* initially bare tetragonal SrTiO3(001), SrO-ended, after replacing 7.4 O per nm² by S, surface area of 1.21 nm² per cell: RPBE//r²SCAN+rVV10 (remark: a rebuilt layer, which a real surface needn't reach) ΔV_vac relative to the unmodified surface, referenced to the bulk-like potential in the slab interior 2.81 eV
* m-zirconia, Nb-F pair (Nb_{Zr}–F_{i}), charge +1, spin 1/2, about C1 symmetry, nucleus: Nb with 7 O at 1.91 to 2.33 Å, part of the defect, 3.91 Å from the atom with the most spin: PBEsol on HSE06 geometries (remark: a lower, rearranged state exists) Voronoi spin population of the atom 0.000 electrons
* α-alumina, Ta at an interstitial site, total magnetic moment 1 μB for q = +2 and 2 μB for q = +1: HISS (remark: one charge is never the lowest (negative U); such barriers missed their lab check, and real ones can be far lower) classical barrier to electron trapping by the defect in charge state +2, from configuration-coordinate curves 1.23 eV, Marcus electron-capture barrier, q = +2 1.16 eV
* bare Ru(0001), one impact of a neutral 5 eV Cl atom, incident along the normal, aimed at a point 0.1 Å from the highest Ru atom, on a line that passes 0.10 Å from Ru at the top and 1.48 Å from Ru 2.0 Å below the top, slab at 0 K, depths below the host's highest atom, negative above it: r²SCAN molecular dynamics (remark: one trajectory, not a mean) projectile kinetic energy at 75.5 fs 1.44 eV, projectile kinetic energy at 101.3 fs 0.74 eV, projectile kinetic energy at 181.7 fs 0.10 eV, projectile kinetic energy at 262.1 fs 0.71 eV, projectile kinetic energy at 334.1 fs 0.84 eV, projectile kinetic energy at 392.2 fs 0.81 eV